- orthorhombic W2CoPt in Pmm2, No. 25: PET-OMat-S (machine-learned potential) shear modulus (Hill average) 114.3 GPa, Young's modulus (Hill average) 299.3 GPa, Poisson's ratio (Hill average) 0.309, longitudinal speed of sound in a polycrystal 4.815 km/s, transverse speed of sound in a polycrystal 2.534 km/s, elastic Debye temperature 346.0 K